Calculated properties

With optB86b-vdW, we obtain for trigonal Sn5Si2C [P3m1, #156] (at p = 4 GPa) a theoretical band gap of 0.00 eV.
With r2SCAN, we obtain for BaZrF6 [Cmme] (+3% biaxial strain in the (001) plane, other dimensions held) a theoretical band gap of 7.04 eV.
Calculations on SrYSi [I4/mmm] (on the lattice of SrYGa) with PBEsol yield a theoretical band gap of 0.00 eV.
Calculations on AgGaP2Se5S [P1] with PBEsol+D3(BJ) yield a theoretical band gap of 0.42 eV.
With DD-RSH-CAM, we obtain for tetragonal CsRbCaCl2Br2 [I4mm, #107] a theoretical band gap of 7.85 eV.
With r2SCAN, we obtain for monoclinic Ag3HfF7 [Cm, #8] a theoretical band gap of 2.04 eV.
With rMS-RPBEl, we obtain for rhombohedral TlScF6 [R-3, #148] a theoretical band gap of 4.44 eV.
With HSEsol, we obtain for orthorhombic Pd3Cu5 [Cmmm, #65] (+1.6% uniaxial deformation along [001]) (remark: doubtful: it relaxed to a cell whose proportions differ from the given one's by over 8%) a theoretical band gap of 0.00 eV.
With r2SCAN+SOC, we obtain for tetragonal TaWGe [P4/nmm, #129] a theoretical band gap of 0.00 eV.
Calculations on cubic SrAlF6 [Fm-3m, #225] with LDA yield a theoretical band gap of 0.00 eV.
With r2SCAN+SOC, we obtain for hexagonal ScNb3 [P6_3/mmc, #194] a theoretical band gap of 0.00 eV.
Calculations on monoclinic BaSrMgB2S6 [Cm, #8] (biaxially strained by -1% in the (100) plane) with HSE06 yield a theoretical band gap of 2.57 eV.
Calculations on trigonal VMoN2 [P312, #149] with r2SCAN yield a theoretical band gap of 0.00 eV.
Calculations on tetragonal Cs2KOI [P4/mmm, #123] with HSE06 yield a theoretical band gap of 1.55 eV.
Calculations on monoclinic Rh3P3I4Cl2 [Cm, #8] with M08-HX yield a theoretical band gap of 3.51 eV.
Calculations on Cu3Au-type Mn3Ge with HSEsol yield a theoretical band gap of 0.00 eV. As measured, Mn3Ge (phase not stated) has a band gap of 0 eV (a metal, no gap).